| Formula | Space group | System | Method | Remark | Result |
|---|---|---|---|---|---|
| FeB-type TiSi | Pnma | dilute Zr solute | r²SCAN | it replaces Ti | solution enthalpy at the solid solubility limit 0.33 eV; ΔV 6.5 Å³ per solute atom |
| TaPd | P4/nmm | dilute Cu solute | r²SCAN | it replaces Pd | solution enthalpy at the solid solubility limit 0.25 eV; ΔV -2.6 Å³ per solute atom |
| A15 Mo3Al | Pm-3n | dilute Sb solute | r²SCAN | it replaces Al | solution enthalpy at the solid solubility limit 0.19 eV; ΔV 5.7 Å³ per solute atom |
| CoRu₃ | P6̄m2 | dilute Pt dopant | r²SCAN | it replaces Co | solution enthalpy at the solid solubility limit -0.17 eV; ΔV 4.7 Å³ per solute atom; solute magnetic moment 0.1 Bohr magnetons |
| Ti₂Ge₃Si | C222₁ | dilute Pd dopant | r²SCAN | it replaces Si | solution enthalpy at the solid solubility limit 1.35 eV; ΔV 6.0 Å³ per solute atom |
| D022 TiAl₃ | I4/mmm | dilute Si dopant | r²SCAN | it replaces Al | solution enthalpy at the solid solubility limit -0.06 eV; ΔV -3.6 Å³ per solute atom |
| silver subfluoride (Ag2F) | P-3m1 | dilute La solute on Ag's site | r²SCAN | - | solution enthalpy at the solid solubility limit 6.14 eV; ΔV 27.1 Å³ per solute atom |
| B31 NiSi | - | dilute V dopant | r²SCAN | it replaces Ni | solution enthalpy at the solid solubility limit 1.41 eV; ΔV 5.0 Å³ per solute atom; solute magnetic moment 0.6 Bohr magnetons |
| V₈N | P4₂/mnm | dilute Cu dopant | r²SCAN | it replaces V | solution enthalpy at the solid solubility limit 0.62 eV; ΔV -1.6 Å³ per solute atom |
| Ni₃In | P6₃/mmc | dilute Si dopant | r²SCAN | it replaces In | solution enthalpy at the solid solubility limit 0.35 eV; ΔV -8.9 Å³ per solute atom |
| ThAuSi | P6̄m2 | dilute B_Si | r²SCAN | - | solution enthalpy at the solid solubility limit 1.28 eV; ΔV -7.9 Å³ per solute atom |
| eta2-CuAl | C2/m | dilute Ru dopant | r²SCAN | it replaces Cu | solution enthalpy at the solid solubility limit 0.54 eV; ΔV 3.4 Å³ per solute atom |